Relaxed structures from a DFT study of these cases, among others:
- the reaction 1/2 O2(g) → O(surface) on initially bare Au(111), after adsorbing 1.1 O per nm²
- the reaction O(g) → O(surface) on initially bare Au(111), after adsorbing 1.1 O per nm²
- the reaction H2O(g) → O(surface) + H2(g) on initially bare Au(111), after adsorbing 1.1 O per nm²
- the removal of one surface atom as Au(g) on initially bare Au(111), after adsorbing 1.1 O per nm²
- the removal of one surface atom as AuO(g) on initially bare Au(111), after adsorbing 1.1 O per nm²
- the removal of one surface atom as Au(g) on bare Au(111)
- the reaction 1/2 O2(g) → O(surface) on initially bare Au(111), after adsorbing 3.4 O per nm²
- the reaction O(g) → O(surface) on initially bare Au(111), after adsorbing 3.4 O per nm²

They can include metastable forms and reference structures, such as a clean host or a free molecule. Learned potentials proposed many of the starting structures, and made any amorphous part.

The surface at one coverage (Au60O), relaxed in r2SCAN+rVV10 with the first 24 atoms held:
61
Lattice="10.0437 0 0 -5.0219 8.6981 0 0 0 29" pbc="T T F"
Au 3.348 0 2
Au 8.37 0 2
Au 0.837 1.45 2
Au 5.859 1.45 2
Au -1.674 2.899 2
Au 3.348 2.899 2
Au 0.837 4.349 2
Au 5.859 4.349 2
Au -1.674 5.799 2
Au 3.348 5.799 2
Au -4.185 7.248 2
Au 0.837 7.248 2
Au 1.674 0 4.367
Au 6.696 0 4.367
Au -0.837 1.45 4.367
Au 4.185 1.45 4.367
Au 1.674 2.899 4.367
Au 6.696 2.899 4.367
Au -0.837 4.349 4.367
Au 4.185 4.349 4.367
Au -3.348 5.799 4.367
Au 1.674 5.799 4.367
Au -0.837 7.248 4.367
Au 4.185 7.248 4.367
Au 2.506 1.435 6.723
Au 7.527 1.445 6.72
Au 0.002 2.884 6.73
Au 5.022 2.902 6.73
Au 2.508 4.343 6.72
Au 7.527 4.353 6.724
Au -0.013 5.796 6.723
Au 5.026 5.797 6.724
Au -2.515 7.243 6.739
Au 2.495 7.243 6.73
Au -0.012 8.688 6.723
Au 5.024 8.687 6.723
Au 0.832 1.43 9.107
Au 5.843 1.423 9.058
Au 3.329 2.874 9.058
Au 8.35 2.901 9.056
Au 5.854 4.346 9.11
Au 0.821 4.353 9.057
Au -1.695 5.807 9.125
Au 3.355 5.784 9.056
Au -4.171 7.236 9.125
Au 0.819 7.237 9.107
Au -1.695 8.666 9.125
Au 3.356 8.688 9.057
Au 4.179 1.444 11.43
Au -0.843 4.329 11.427
Au 4.167 7.236 11.427
Au 6.755 0.002 11.472
Au 9.152 1.488 11.471
Au 6.665 2.823 11.473
Au 1.641 2.954 11.472
Au 4.13 4.286 11.473
Au 1.73 5.773 11.47
Au 1.559 0.176 11.555
Au 6.579 5.601 11.56
Au -0.631 7.239 11.554
O -2.521 7.236 12.515

A gas (AuO, net moment 1 μB), relaxed in r2SCAN+rVV10:
2
AuO
Au 0 0.008 -0.924
O 0 -0.008 0.924

The surface at one coverage (Au60O3), relaxed in r2SCAN+rVV10 with the first 24 atoms held:
63
Lattice="10.0437 0 0 -5.0219 8.6981 0 0 0 29" pbc="T T F"
Au 3.348 0 2
Au 8.37 0 2
Au 0.837 1.45 2
Au 5.859 1.45 2
Au -1.674 2.899 2
Au 3.348 2.899 2
Au 0.837 4.349 2
Au 5.859 4.349 2
Au -1.674 5.799 2
Au 3.348 5.799 2
Au -4.185 7.248 2
Au 0.837 7.248 2
Au 1.674 0 4.367
Au 6.696 0 4.367
Au -0.837 1.45 4.367
Au 4.185 1.45 4.367
Au 1.674 2.899 4.367
Au 6.696 2.899 4.367
Au -0.837 4.349 4.367
Au 4.185 4.349 4.367
Au -3.348 5.799 4.367
Au 1.674 5.799 4.367
Au -0.837 7.248 4.367
Au 4.185 7.248 4.367
Au 2.498 1.449 6.736
Au 7.512 1.426 6.723
Au 0.007 2.893 6.726
Au 5.013 2.882 6.74
Au 2.505 4.341 6.721
Au 7.535 4.321 6.717
Au -0.001 5.783 6.742
Au 5.014 5.79 6.709
Au -2.523 7.238 6.706
Au 2.497 7.246 6.737
Au -0.012 8.685 6.719
Au 5.014 8.686 6.723
Au 8.396 2.806 9.036
Au 5.848 4.346 9.043
Au -1.711 5.781 9.042
Au 3.274 0 9.078
Au 0.844 1.373 9.132
Au 5.838 1.407 9.098
Au 3.321 2.898 9.104
Au 0.842 4.321 9.1
Au 3.341 5.839 9.081
Au 0.807 7.246 9.104
Au 5.827 7.253 9.141
Au 3.368 8.629 9.131
Au 9.264 1.296 11.448
Au 4.326 1.537 11.444
Au 6.764 2.88 11.396
Au -0.902 4.252 11.397
Au 4.136 4.465 11.357
Au 1.48 5.694 11.445
Au 6.737 5.67 11.375
Au -0.963 7.319 11.354
Au 6.674 0.118 11.483
Au 1.535 2.951 11.486
O 2.653 1.659 12.717
Au 4.165 6.985 12.745
O 2.203 7.207 12.722
Au -3.159 8.549 12.742
O 6.108 6.754 13.104

The surface at one coverage (Au60O4), relaxed in r2SCAN+rVV10 with the first 24 atoms held:
64
Lattice="10.0437 0 0 -5.0219 8.6981 0 0 0 29" pbc="T T F"
Au 3.348 0 2
Au 8.37 0 2
Au 0.837 1.45 2
Au 5.859 1.45 2
Au -1.674 2.899 2
Au 3.348 2.899 2
Au 0.837 4.349 2
Au 5.859 4.349 2
Au -1.674 5.799 2
Au 3.348 5.799 2
Au -4.185 7.248 2
Au 0.837 7.248 2
Au 1.674 0 4.367
Au 6.696 0 4.367
Au -0.837 1.45 4.367
Au 4.185 1.45 4.367
Au 1.674 2.899 4.367
Au 6.696 2.899 4.367
Au -0.837 4.349 4.367
Au 4.185 4.349 4.367
Au -3.348 5.799 4.367
Au 1.674 5.799 4.367
Au -0.837 7.248 4.367
Au 4.185 7.248 4.367
Au 2.486 1.411 6.687
Au 7.538 1.424 6.74
Au -0.019 2.889 6.734
Au 5.044 2.89 6.686
Au -2.506 4.354 6.741
Au 2.489 4.366 6.686
Au -0.028 5.792 6.74
Au 5.02 5.799 6.735
Au -2.512 7.219 6.742
Au 2.51 7.257 6.741
Au -0.003 8.679 6.734
Au 4.994 8.684 6.742
Au 3.333 2.88 8.933
Au 3.368 0.01 9.088
Au 5.8 1.414 9.087
Au 0.83 1.476 9.088
Au 8.323 2.881 9.086
Au 0.83 4.284 9.087
Au 5.8 4.345 9.088
Au 3.368 5.749 9.088
Au 0.838 7.202 9.085
Au -4.185 7.254 9.088
Au -1.69 5.779 9.178
Au 3.333 8.678 9.177
O 3.333 2.881 11.311
Au 1.721 0.088 11.353
Au 6.555 2.879 11.352
Au 1.72 5.671 11.351
Au 9.066 1.386 11.502
Au -0.978 4.375 11.506
Au -3.261 5.865 11.508
Au -0.828 7.098 11.502
Au 4.192 7.36 11.507
Au 1.76 8.593 11.506
Au 4.251 1.289 12.127
Au 1.495 2.88 12.127
Au 4.251 4.471 12.132
O -0.335 2.879 12.882
O 5.166 6.057 12.885
O 0.143 8.401 12.882

The surface at one coverage (Au60O6), relaxed in r2SCAN+rVV10 with the first 24 atoms held:
66
Lattice="10.0437 0 0 -5.0219 8.6981 0 0 0 29" pbc="T T F"
Au 3.348 0 2
Au 8.37 0 2
Au 0.837 1.45 2
Au 5.859 1.45 2
Au -1.674 2.899 2
Au 3.348 2.899 2
Au 0.837 4.349 2
Au 5.859 4.349 2
Au -1.674 5.799 2
Au 3.348 5.799 2
Au -4.185 7.248 2
Au 0.837 7.248 2
Au 1.674 0 4.367
Au 6.696 0 4.367
Au -0.837 1.45 4.367
Au 4.185 1.45 4.367
Au 1.674 2.899 4.367
Au 6.696 2.899 4.367
Au -0.837 4.349 4.367
Au 4.185 4.349 4.367
Au -3.348 5.799 4.367
Au 1.674 5.799 4.367
Au -0.837 7.248 4.367
Au 4.185 7.248 4.367
Au 2.489 1.435 6.722
Au 7.529 1.435 6.729
Au -0.006 2.897 6.729
Au 5.026 2.887 6.705
Au 2.498 4.334 6.728
Au 7.535 4.335 6.735
Au -0.01 5.79 6.729
Au 5.016 5.781 6.726
Au -2.523 7.236 6.73
Au 2.511 7.236 6.734
Au 0.001 8.685 6.706
Au 5.016 8.671 6.729
Au 3.38 2.856 9.038
Au -1.643 8.69 9.044
Au 0.78 1.421 9.053
Au 5.91 1.426 9.146
Au 8.321 2.872 9.128
Au 5.893 4.273 9.108
Au 0.825 4.358 9.087
Au -1.695 5.783 9.096
Au 3.333 5.765 9.083
Au 5.846 7.186 9.096
Au 0.867 7.278 9.105
Au 3.298 8.672 9.126
Au 4.145 4.316 11.341
Au -0.871 7.198 11.35
Au 1.733 0.008 11.389
Au -0.716 1.418 11.404
Au 4.168 1.411 11.375
Au 1.736 2.822 11.382
Au -0.641 4.252 11.431
Au 4.368 7.281 11.44
Au 1.669 5.7 11.46
Au -3.358 5.843 11.492
O -2.236 4.455 12.734
O 2.745 7.087 12.72
O 7.879 1.421 12.947
Au 6.554 2.955 12.979
Au 1.509 8.603 12.981
O 5.194 4.355 13.089
O 0.111 7.252 13.127
O 5.26 1.44 13.235

The surface at one coverage (Au60O9), relaxed in r2SCAN+rVV10 with the first 24 atoms held:
69
Lattice="10.0437 0 0 -5.0219 8.6981 0 0 0 29" pbc="T T F"
Au 3.348 0 2
Au 8.37 0 2
Au 0.837 1.45 2
Au 5.859 1.45 2
Au -1.674 2.899 2
Au 3.348 2.899 2
Au 0.837 4.349 2
Au 5.859 4.349 2
Au -1.674 5.799 2
Au 3.348 5.799 2
Au -4.185 7.248 2
Au 0.837 7.248 2
Au 1.674 0 4.367
Au 6.696 0 4.367
Au -0.837 1.45 4.367
Au 4.185 1.45 4.367
Au 1.674 2.899 4.367
Au 6.696 2.899 4.367
Au -0.837 4.349 4.367
Au 4.185 4.349 4.367
Au -3.348 5.799 4.367
Au 1.674 5.799 4.367
Au -0.837 7.248 4.367
Au 4.185 7.248 4.367
Au 7.527 1.415 6.64
Au 0.044 2.893 6.697
Au 5.003 2.9 6.709
Au 7.49 4.379 6.665
Au 4.976 5.809 6.743
Au -2.53 7.245 6.731
Au 2.473 7.198 6.747
Au -0.024 8.639 6.737
Au -4.992 8.684 6.73
Au 2.528 1.427 6.779
Au 2.516 4.338 6.801
Au 0.014 5.755 6.763
Au 8.352 2.884 8.837
Au 8.339 0.04 8.983
Au 5.788 1.367 8.985
Au -1.634 5.727 9.046
Au 3.316 2.786 9.101
Au 5.784 4.338 9.071
Au 0.797 1.403 9.172
Au 0.855 4.296 9.229
Au 5.852 7.258 9.175
Au -1.721 8.609 9.226
Au 3.294 5.823 9.251
Au 0.823 7.216 9.251
O 7.988 3.411 10.909
O 3.535 3.044 11.3
Au 6.47 2.186 11.448
Au 5.218 5.66 11.351
Au -2.157 6.792 11.392
Au 3.148 7.596 11.385
Au -0.288 2.554 11.503
Au 2.235 4.493 11.764
O 5.044 0.908 12.096
Au 0.464 7.642 12.068
Au 3.085 1.303 12.178
O 1.149 1.63 12.61
O 0.986 5.8 12.613
O -2.424 8.226 13.038
Au -4.429 8.411 13.108
O 3.618 8.662 13.205
Au -0.589 4.79 13.316
O 5.135 6.49 13.44
Au 8.186 1.867 13.67
Au 6.57 5.137 13.72
O -2.085 3.791 14.228

The surface at one coverage (Au60O12), relaxed in r2SCAN+rVV10 with the first 24 atoms held:
72
Lattice="10.0437 0 0 -5.0219 8.6981 0 0 0 29" pbc="T T F"
Au 3.348 0 2
Au 8.37 0 2
Au 0.837 1.45 2
Au 5.859 1.45 2
Au -1.674 2.899 2
Au 3.348 2.899 2
Au 0.837 4.349 2
Au 5.859 4.349 2
Au -1.674 5.799 2
Au 3.348 5.799 2
Au -4.185 7.248 2
Au 0.837 7.248 2
Au 1.674 0 4.367
Au 6.696 0 4.367
Au -0.837 1.45 4.367
Au 4.185 1.45 4.367
Au 1.674 2.899 4.367
Au 6.696 2.899 4.367
Au -0.837 4.349 4.367
Au 4.185 4.349 4.367
Au -3.348 5.799 4.367
Au 1.674 5.799 4.367
Au -0.837 7.248 4.367
Au 4.185 7.248 4.367
Au 7.543 1.425 6.708
Au 2.509 1.486 6.737
Au 0.005 2.908 6.712
Au 4.994 2.897 6.708
Au 7.52 4.329 6.725
Au 0.029 5.794 6.708
Au 5.025 5.808 6.712
Au -2.531 7.272 6.708
Au 2.541 7.266 6.736
Au -0.009 8.686 6.704
Au 10.006 0.003 6.77
Au 2.53 4.319 6.771
Au 5.863 1.458 8.977
Au -1.647 2.869 9.041
Au 5.816 4.359 9.041
Au -1.67 5.809 8.982
Au 3.35 0.056 9.05
Au 0.858 1.471 9.053
Au 0.823 4.379 9.137
Au 3.353 5.832 9.052
Au -4.154 7.253 9.137
Au 0.881 7.28 9.05
Au 3.273 2.958 9.557
Au 3.434 8.664 9.562
Au 5.147 0.224 11.315
Au 6.578 2.703 11.294
O -2.305 4.713 11.27
O -1.04 6.904 11.265
Au 2.336 1.155 11.371
Au -0.64 1.771 11.358
Au 4.358 4.681 11.357
Au 2.336 6.951 11.371
Au -0.444 5.1 11.944
Au -2.9 6.519 11.942
O 0.014 3.353 12.725
O 1.297 5.582 12.726
O 5.401 6.041 12.722
O -3.354 8.268 12.723
Au 1.944 3.725 13.127
Au 4.759 7.899 13.126
O 9.16 1.044 13.503
O 2.571 1.886 13.516
O 6.516 2.595 13.547
O 3.851 4.109 13.502
O 2.853 7.522 13.516
O 5.214 0.34 13.564
Au 7.192 0.701 13.594
Au 4.538 2.234 13.594

The surface at one coverage (Au60O18), relaxed in r2SCAN+rVV10 with the first 24 atoms held:
78
Lattice="10.0437 0 0 -5.0219 8.6981 0 0 0 29" pbc="T T F"
Au 3.348 0 2
Au 8.37 0 2
Au 0.837 1.45 2
Au 5.859 1.45 2
Au -1.674 2.899 2
Au 3.348 2.899 2
Au 0.837 4.349 2
Au 5.859 4.349 2
Au -1.674 5.799 2
Au 3.348 5.799 2
Au -4.185 7.248 2
Au 0.837 7.248 2
Au 1.674 0 4.367
Au 6.696 0 4.367
Au -0.837 1.45 4.367
Au 4.185 1.45 4.367
Au 1.674 2.899 4.367
Au 6.696 2.899 4.367
Au -0.837 4.349 4.367
Au 4.185 4.349 4.367
Au -3.348 5.799 4.367
Au 1.674 5.799 4.367
Au -0.837 7.248 4.367
Au 4.185 7.248 4.367
Au 2.487 1.437 6.73
Au 7.504 1.424 6.713
Au -0.017 2.892 6.682
Au 4.989 2.882 6.705
Au 2.528 4.349 6.714
Au 7.513 4.337 6.711
Au -0.022 5.807 6.737
Au 2.485 7.221 6.747
Au -0.038 8.684 6.718
Au 4.993 8.692 6.719
Au 5.011 5.812 6.753
Au -2.537 7.229 6.757
Au 8.336 2.797 9.043
Au 0.774 4.266 8.955
Au 5.811 4.339 9.008
Au 3.253 8.636 9.048
Au 3.274 0.003 9.062
Au 0.795 1.449 9.095
Au 5.803 1.446 9.064
Au 3.319 2.865 9.135
Au -1.797 5.809 9.112
Au 0.731 7.192 9.088
Au 5.748 7.239 9.106
Au 3.303 5.747 9.184
O -1.523 4.467 11.019
O 1.332 4.545 11.025
O 5.741 3.765 11.105
O 3.25 0.027 11.248
O 8.295 0.089 11.219
O -4.285 7.977 11.229
O 0.802 8.019 11.195
Au 2.661 3.339 11.941
Au -0.143 0.892 12.029
Au 7.392 3.102 12.013
Au 4.851 0.805 12.082
Au -0.105 5.349 12.148
Au 4.663 5.1 12.15
Au -2.754 7.297 12.241
Au 2.344 7.37 12.25
O 1.332 1.903 12.907
O 6.322 1.784 13.087
O 3.772 2.126 13.083
O -1.189 2.23 13.055
O 6.237 5.969 13.27
O -1.316 6.423 13.319
O 3.758 6.466 13.3
O 1.211 6.193 13.378
Au 0.353 3.241 14.122
Au 5.123 3.01 14.294
Au 2.412 4.881 14.359
Au -2.368 4.999 14.362
O -0.744 4.373 15.281
O 6.588 3.728 15.368
O 3.748 3.89 15.379

The surface at one coverage (Au60O24), relaxed in r2SCAN+rVV10 with the first 24 atoms held:
84
Lattice="10.0437 0 0 -5.0219 8.6981 0 0 0 29" pbc="T T F"
Au 3.348 0 2
Au 8.37 0 2
Au 0.837 1.45 2
Au 5.859 1.45 2
Au -1.674 2.899 2
Au 3.348 2.899 2
Au 0.837 4.349 2
Au 5.859 4.349 2
Au -1.674 5.799 2
Au 3.348 5.799 2
Au -4.185 7.248 2
Au 0.837 7.248 2
Au 1.674 0 4.367
Au 6.696 0 4.367
Au -0.837 1.45 4.367
Au 4.185 1.45 4.367
Au 1.674 2.899 4.367
Au 6.696 2.899 4.367
Au -0.837 4.349 4.367
Au 4.185 4.349 4.367
Au -3.348 5.799 4.367
Au 1.674 5.799 4.367
Au -0.837 7.248 4.367
Au 4.185 7.248 4.367
Au 5.005 0.023 6.668
Au 10.026 0.023 6.668
Au 2.529 1.51 6.742
Au 7.551 1.51 6.742
Au 0.021 5.742 6.745
Au 5.043 5.742 6.745
Au -2.527 7.227 6.67
Au 2.495 7.227 6.67
Au -0.03 2.941 6.77
Au 4.992 2.941 6.77
Au 2.482 4.31 6.772
Au 7.504 4.31 6.772
Au 0.757 1.375 8.981
Au 5.779 1.375 8.981
Au -1.745 5.875 8.978
Au 3.277 5.875 8.978
Au -4.178 7.293 9.031
Au 0.844 7.293 9.031
Au -1.669 8.662 9.029
Au 3.353 8.662 9.029
O 1.863 3.202 9.604
O 6.885 3.202 9.604
O -0.652 4.038 9.608
O 4.37 4.038 9.608
Au 3.45 2.541 10.625
Au 8.472 2.541 10.625
Au 0.949 4.703 10.604
Au 5.97 4.703 10.604
O -0.13 1.62 11.836
O 4.892 1.62 11.836
O -2.622 5.62 11.795
O 2.4 5.62 11.795
O -0.101 6.039 11.813
O 4.921 6.039 11.813
O 2.382 1.209 11.857
O 7.404 1.209 11.857
Au 3.814 0.341 12.941
Au 8.836 0.341 12.941
Au 1.279 2.514 12.929
Au 6.301 2.514 12.929
Au -1.206 4.715 12.896
Au 3.816 4.715 12.896
Au -3.692 6.933 12.909
Au 1.33 6.933 12.909
O 2.707 3.433 13.996
O 7.729 3.433 13.996
O 0.19 3.8 14.009
O 5.212 3.8 14.009
O -2.312 7.81 14.048
O 2.709 7.81 14.048
O 0.21 8.167 14.032
O 5.231 8.167 14.032
Au 1.611 4.791 15.123
Au 6.633 4.791 15.123
Au -0.895 6.782 15.136
Au 4.127 6.782 15.136
O -1.899 5.453 16.138
O 3.123 5.453 16.138
O 0.612 6.107 16.143
O 5.634 6.107 16.143
